First-principles data

We ran optB86b-vdW on the Cu-Ga-Al compound CuGaAl (F-43m) and found that its atomic volume is 15.9 Å^3/atom.